Within PET-OMat-S (machine-learned potential), La4FeNiO8 [C2/m] (remark: doubtful: it relaxed to a cell whose proportions differ from the given one's by over 8%) is found to have a frequency of the highest optical mode at Γ in the computed cell of 621.2 cm-1 and a La2NiO4–La2FeO4 mixing energy (Cmce endmembers as reference) of -14.06 meV atom⁻¹.

Mn replacing Cu (MnCu) in SrAgCu [I-4m2] (1 in every 10 substituted) was studied in r2SCAN, where its energy of substitution equals 0.7 eV.

Hf replacing Ti (HfTi) (6-fold site) in η-Ti4Cu2O (1 in every 16 substituted) was studied in HSE06, where its energy of substitution equals 0.3 eV.

The (010) surface of Lu2Pt [Pnma] (9.2 Å film) was studied in rMS-RPBEl, where its vacuum work function equals 3.1 eV.

Ta11TiAl3C9 [Cm] (close pair) was studied in HSE06, where its DOS within ~0.4 eV of EF equals 0.237 states/eV per atom.

Pd8GaTe2 [P-1] was studied in PBEsol (remark: doubtful: it relaxed to a cell whose proportions differ from the given one's by over 8%), where its volume equals 16 Å3/atom.

Within PBEsol, Ca2NiCuSn4 [Amm2] is found to have a volume of 23 Å3/atom.

CoNi11Zn4C2 [Fmmm] was studied in SevenNet-0 (machine-learned potential), where its B0 equals 186 GPa.

Within PET-OMAD-S (machine-learned potential), Ga6AlInAs7Sb [Cm] is found to have a volume of 24 Å3/atom.

A neutral vacancy on the Al sublattice (VAl) (site 1 of 3) in CoPtNi3Al3 [Pm] (24-atom supercell) was studied in r2SCAN, where its average displacement of first-nearest-neighbor atoms away from the defect site equals -0.084 Å and its largest displacement magnitude among host-lattice atoms equals 0.109 Å.

An ultrathin sheet of CoTeI was studied in HSE06, where its electron affinity (EA) equals 3.8 eV.

ScZr4Co5 [P4/mmm] was studied in r2SCAN, where its ΔEf equals -0.4 eV atom⁻¹.

A neutral vacancy on the Co sublattice (VCo) in SrLaCoH6 [F-43m] (supercell size: 36 atoms, reference: pure elements) was studied in MACE-MPA-0 (machine-learned potential), where its energy of formation equals 0.9 eV.

A (010) slab of TaW2Mo [Immm] (film 4.5 angstroms in thickness) was studied in LDA, where its DOS within ~0.2 eV of EF equals 1.236 states/eV per atom.

A (010) slab of VInF3 [C2/m] (film 8.0 angstroms in thickness) was studied in PBEsol, where its maximum site-projected spin moment equals 1.912 Bohr magnetons.

Within vdW-DF-C09, a (110) slab of TaRu5Si4 [P4/mmm] (film 8.2 angstroms in thickness) is found to have a vacuum work function of 4.7 eV.

Nb replacing Zr (NbZr) in Hf2ZrIrAu2Al3 [Amm2] (1 in every 4 substituted) was studied in HSE06, where its energy of substitution equals 1.2 eV.

A neutral As vacancy (site 4 of 6) in InAl2As3 [P1] (24-atom cell) was studied in TPSS, where its theoretical energy separation between the highest filled and lowest empty states equals 0.000 eV.

Within HSE06, Ba2MgCu2 [P4/mbm] is found to have a DOS within ~0.4 eV of EF of 0.598 states/eV per atom.

Within WC, a thin film exposing the (10-10) face of BaGa5 (t ≈ 8 Å, outermost Ga atoms replaced with Au) is found to have a theoretical VBM–CBM gap of 0.0 eV.

Within r2SCAN, a (111) slab of RuRh3 [Pm-3m] (film 8.7 angstroms in thickness) is found to have a theoretical VBM–CBM gap of 0.0 eV.

SiO2 [Ibam] was studied in LDA, where its theoretical maximum bandgap in the neighbourhood of the Fermi energy equals 5.481 eV and its theoretical energy separation between the highest filled and lowest empty states equals 5.481 eV. In experiments on SiO2 (amorphous, fused silica), the band gap is 9.0 eV (298 K).

A neutral vacancy on the P sublattice (VP) (site 4 of 6) in ordered GaP0.75As0.25 [Pm] (32-atom supercell) was studied in HSE06, where its theoretical maximum bandgap in the neighbourhood of the Fermi energy equals 0.429 eV and its theoretical energy separation between the highest filled and lowest empty states equals 0.000 eV. Experimentally, GaP0.75As0.25 (alloy, F-43m) has a band gap of 2.12 eV (300 K, indirect, single-crystal epitaxial film, optical measurement).

Within PBEsol, HfTi2ZrO [P4/mmm] (remark: doubtful: the cell and its end members may not have kept one structure) is found to have a Hf3ZrO–Ti3ZrO mixing energy (Pm-3m endmembers as reference) of 13.74 meV atom⁻¹.

Sr2CaAg3 [P-3m1] was studied in r²SCAN+D3(BJ), where its ΔEf equals -0.2 eV atom⁻¹.

Within BEEF-vdW, a neutral Ca vacancy in Ca2RhIn3 [P63/mmc] (36-atom cell) is found to have a DOS within ~0.4 eV of EF of 0.553 states/eV per atom.

Co2Ga2Ge [P-3m1] was studied in OFR2, where its DOS within ~0.2 eV of EF equals 0.663 states/eV per atom.

Within BEEF-vdW, V9Zn2Si16 [C2] (intermediate pair configuration) (remark: doubtful: it includes the strain energy of another functional's geometry) is found to have a pair interaction energy E_int (negative values indicate attraction) of 0.136 eV.

Within HSE06, Sb replacing Zr (SbZr) in monoclinic ZrO2 (1 in every 16 substituted) is found to have an energy of substitution of 8.2 eV.

A (001) slab of CaAuAl2 [Cmcm] (film 7.0 angstroms in thickness) was studied in HSE06, where its vacuum work function equals 4.0 eV.

N replacing O (NO) in Ba3MgO [Pm-3m] (1 in every 8 substituted) was studied in rev-vdW-DF2 (remark: doubtful: the cell isn't fully relaxed), where its DOS within ~0.4 eV of EF equals 0.847 states/eV per atom.

Pb substituting for Ta in Ta2Sn [I4/mmm] (1 in 18) was studied in r²SCAN+SOC (remark: doubtful: it includes the strain energy of another functional's geometry), where its energy of substitution equals 2.7 eV.